First-principles data

## Si(100)-(2×1) with OH- and H-capped dimer ends, the OH ends all on one side of the row, recoil ejection of H from the surface, kick along the outward normal to the H atom, which has 1 H-Si bond to the surface and lies 0.64 Å below the highest atom, 1.18 nm² cell at 0 K, one trajectory after a recoil of 3.692 eV
r2SCAN molecular dynamics results
H height change z(2.14 fs) − z(0): 0.53 Å
H height change z(4.92 fs) − z(0): 1.05 Å
H height change z(9.04 fs) − z(0): 1.56 Å
H height change z(14.85 fs) − z(0): 2.06 Å

## β-Si3N4(0001) with 6.0 F and 6.0 NH per nm², recoil ejection of H from the surface, kick 25° from the outward normal at a random open azimuth to the H atom, which has 1 H-N bond to the surface and lies 0.45 Å below the highest atom, 1.50 nm² cell at 0 K, one trajectory after a recoil of 5.845 eV
r2SCAN molecular dynamics results
H height change z(2.02 fs) − z(0): 0.55 Å
H height change z(5.49 fs) − z(0): 1.04 Å
H height change z(42.12 fs) − z(0): 1.52 Å
H height change z(49.06 fs) − z(0): 2.05 Å
H height change z(54.45 fs) − z(0): 2.51 Å
H height change z(60.73 fs) − z(0): 3.03 Å

## bare p(2×2) buckled-dimer (100) surface of germanium modified by adding 3.1 HCl per square nanometer, recoil ejection of H from the surface, kick along the outward normal to the H atom, which has 1 H-Ge bond to the surface and lies 0.52 Å below the highest atom, 1.28 nm² cell at 0 K, one trajectory after a recoil of 3.32 eV
r2SCAN molecular dynamics results
H height change z(2.27 fs) − z(0): 0.53 Å
H height change z(5.33 fs) − z(0): 1.05 Å
H height change z(9.97 fs) − z(0): 1.56 Å
H height change z(16.59 fs) − z(0): 2.04 Å